Computed values

According to TM, tetragonal Zr2NbCN2 (space group I4/mmm) (remark: doubtful: it includes the strain energy of another functional's geometry) has an E_form of -1.46 eV atom⁻¹. According to optB88-vdW, Ir substituting for Mg in rock-salt MgSe (space group Fm-3m) (1 in 16) has a total magnetization of the cell of 0.956 μB and a max. atomic spin moment m_s of 0.468 μB. At the DFT-HSE06 level, a Mn_Ag center (site 2 of 2) in orthorhombic Ag3PSe4 (space group Pmn2_1) (1/12 substitution) shows a computed widest band gap in the vicinity of the Fermi level of 0.647 eV, a computed energy gap between occupied and unoccupied states of 0.647 eV, a total magnetization of the cell of 4 μB and a max. atomic spin moment m_s of 4.307 μB. At the DFT-HSE06 level, the orthorhombic intermetallic Nb4Pt(100) surface (space group Fmmm) (film 3.4 angstroms in thickness) shows a work function φ of 3.70 eV. At the DFT-PBEsol level, FeIn2S4 (space group I-42m) shows a c13 of 25.13 GPa, a c33 of 46.69 GPa, a c44 of 25.15 GPa, a max. atomic spin moment m_s of 3.118 μB, a VRH Poisson's ratio of 0.268 and a polycrystalline P-wave velocity of 3.683 km s⁻¹. According to DFT-r2SCAN, a Cd_Ti center in hexagonal titanium cobalt silicide (TiCoSi) (space group P-62m) (1/9 substitution) (remark: doubtful: the average over energy may be far from the value at the Fermi level itself, and can even change the other way) has an average DOS within approximately ±0.4 eV of the Fermi level of 0.645 states/eV per atom. At the optB88-vdW level, the (100) face of tetragonal yttrium iridium platinum silicide (YIrPtSi2) (space group P4/nmm) (film 6.1 angstroms in thickness) shows an average DOS within approximately ±0.2 eV of the Fermi level of 0.820 states/eV per atom. At the DFT-r2SCAN level, a H_O center (6-fold site) in orthorhombic cesium sodium titanium oxide (CsNaTiO3) (space group Cmcm) (1/18 substitution) shows a substitutional energy of 5.38 eV. According to BEEF-vdW, the (11-20) surface of HgZn3S3Se (space group R3m) (9.8 Å film) (remark: doubtful: it includes the strain energy of another functional's geometry) has a surface energy σ of 0.32 J/m². According to DFT-HSE06, a (0001) film of intermetallic Pt2Cu (thickness ≈ 13 Å, Pd substituted for the outermost Pt) has an average DOS within approximately ±0.2 eV of the Fermi level of 0.604 states/eV per atom. According to r2SCAN+D3(BJ), a sheet of rhombohedral hafnium vanadium sulfide (Hf2VS6) (space group R-3) (2L) has an average distance from each atom to its closest neighbor of 2.435 Å, a vertical distance between the top and bottom atoms of 8.634 Å and an average spacing between neighboring layers of 5.781 Å. According to r2SCAN+SOC, orthorhombic YScTi2V2Ir4 (space group C222) has an average DOS within approximately ±0.4 eV of the Fermi level of 0.729 states/eV per atom.